Computed values

Calculations on CdKSb [P4/nmm, No. 129] with AM05 yield a mean atomic volume of 31.7 A^3/atom.